Calculated properties

unpassivated, adsorbate-free Si(001) surface, 2×1, reaction GeH4(g) → GeH3* + H* (dissociative adsorption) at neighbouring atoms of two dimers in one row (bare Si and bare Si), 2.36 nm² simulation cell by r2SCAN+rVV10 (remark: other bonds change too; the product isn't quite the equation's) => zero-point correction to the reaction energy (from the separated reactants to the product) 0.03 eV
bare amorphous HfO2, ligand transfer O* + SiF4 → O-SiF3* + F*, which hands F to a top Hf atom (originally bonded to 5 O), 1.19 nm² cell by r2SCAN+rVV10 (remark: one patch of a glass that a learned potential made) => zero-point correction to the reaction energy (from the separated reactants to the product) 0.03 eV
Si3N4(0001) (β phase) covered by NH2 at 6.0 per nm² and NH at 6.0 per nm², etch step (*N)2(*NH)SiF + SF4(g) → (*N)2SiF2 + *NH(SF3) (SF4 breaking the Si-N back bond (to *NH)), in-plane supercell area: 1.50 nm2 by r2SCAN+rVV10 => zero-point correction to the reaction energy (from the separated reactants to the product) 0.04 eV
unpassivated, adsorbate-free Si(001) surface, 2×1, reaction SiH4(g) → SiH3* + H* (dissociative adsorption) at neighbouring atoms of two dimers in one row (bare Ge and bare Ge), 2.36 nm² simulation cell by r2SCAN+rVV10 (remark: a state with two lone dangling bonds may have a lower, spin-polarized form) => zero-point correction to the reaction energy (from the separated reactants to the product) 0.04 eV